Simulation summary

PBEsol gives the (100) surface plane of Nb$_{2}$PdSi$_{2}$ [P4/mbm] (15.9 Å slab) an E$_{vac}$ − E$_{F}$ of 3.9 eV.
optB88-vdW gives the (110) surface plane of AgIn$_{4}$ [I4/m] (19.5 Å slab) (remark: doubtful: the cells may differ in a second way, such as a distortion that only some of them made, so their differences needn't come from the stated change) an E$_{vac}$ − E$_{F}$ of 4.1 eV.
r²SCAN+rVV10 gives the (100) surface plane of Y$_{2}$Cr$_{2}$CSi$_{2}$ [C2/m] (8.5 Å slab) an E$_{vac}$ − E$_{F}$ of 3.8 eV.
r²SCAN gives the (010) surface plane of LaPdCuSn$_{2}$ [P2$_{1}$/m] (6.7 Å slab) an E$_{vac}$ − E$_{F}$ of 4.0 eV.
r²SCAN predicts that the (101) surface plane of Co$_{2}$TlSe$_{2}$ [I4/mmm] (3.6 Å slab) (remark: doubtful) has an E$_{vac}$ − E$_{F}$ of 4.6 eV.
PBEsol gives the (11$\bar{2}$0) surface plane of SrIrCuZn [R3m] (6.4 Å slab) an E$_{vac}$ − E$_{F}$ of 3.7 eV.
PBEsol+SOC predicts that the (100) surface plane of Ni$_{7}$Al [I4/mmm] (3.5 Å slab) has an E$_{vac}$ − E$_{F}$ of 5.0 eV.
PBEsol predicts that the (11$\bar{2}$0) surface plane of MgVN$_{2}$ [R$\bar{3}$m] (4.3 Å slab) has an E$_{vac}$ − E$_{F}$ of 3.8 eV.
HISS gives the (001) surface plane of MnSi$_{2}$ [I4/mmm] (14.6 Å slab) (remark: doubtful) an E$_{vac}$ − E$_{F}$ of 4.6 eV.
PBEsol predicts that the (100) surface plane of Pt$_{2}$Au [I4/mmm] (5.6 Å slab) has an E$_{vac}$ − E$_{F}$ of 5.4 eV.
r²SCAN predicts that the (100) surface plane of ZrMoSi [Pnma] (6.9 Å slab) has an E$_{vac}$ − E$_{F}$ of 2.9 eV.
PBEsol gives the (10$\bar{1}$0) surface plane of URuGa [P$\bar{6}$2m] (17.4 Å slab) an E$_{vac}$ − E$_{F}$ of 3.5 eV.
PBEsol predicts that the (101) surface plane of Ir$_{3}$Ge [I4/mcm] (6.6 Å slab) has an E$_{vac}$ − E$_{F}$ of 5.0 eV.
r²SCAN predicts that the (11-20) surface of Ta3Cu2Al3 [P3m1] (8.7 Å film) has an E$_{vac}$ − E$_{F}$ of 4.3 eV.
HSE12s+SOC gives the (100) surface plane of TaRuRhGe [I$\bar{4}$m2] (4.0 Å slab) an E$_{vac}$ − E$_{F}$ of 4.3 eV.
LDA predicts that the (110) surface plane of Co$_{2}$Ni$_{2}$GeSi$_{3}$ [Fmm2] (4.4 Å slab) has an E$_{vac}$ − E$_{F}$ of 5.0 eV.
r²SCAN+SOC gives the (110) surface plane of La$_{5}$AgIn$_{4}$ [P4/mmm] (10.4 Å slab) an E$_{vac}$ − E$_{F}$ of 2.9 eV.
PBEsol gives the (010) surface plane of RuRh$_{2}$Co$_{2}$Al$_{5}$ [Cm] (8.2 Å slab) an E$_{vac}$ − E$_{F}$ of 4.9 eV.
BEEF-vdW gives a nanosheet of LaBr$_{2}$ [R3m] (layer number N = 1) an E$_{vac}$ − E$_{F}$ of 4.3 eV.
r²SCAN+SOC predicts that the (11$\bar{2}$0) surface plane of Hf$_{4}$GaAsN$_{2}$ [P$\bar{6}$m2] (8.2 Å slab) has an E$_{vac}$ − E$_{F}$ of 3.5 eV.
LDA gives the (10$\bar{1}$0) surface plane of Ti$_{3}$N [R$\bar{3}$c] (7.3 Å slab) an E$_{vac}$ − E$_{F}$ of 3.2 eV.
PBEsol gives the (100) surface of TiVAl2 [I4/mmm] (11.6 Å film) an E$_{vac}$ − E$_{F}$ of 4.2 eV.
r²SCAN+SOC gives the (110) surface plane of Ir$_{2}$ZnAl [Fm$\bar{3}$m] (10.6 Å slab) an E$_{vac}$ − E$_{F}$ of 5.0 eV.
r²SCAN predicts that the (10$\bar{1}$0) surface plane of CaPtAl [P$\bar{6}$2m] (5.9 Å slab) (remark: doubtful) has an E$_{vac}$ − E$_{F}$ of 2.8 eV.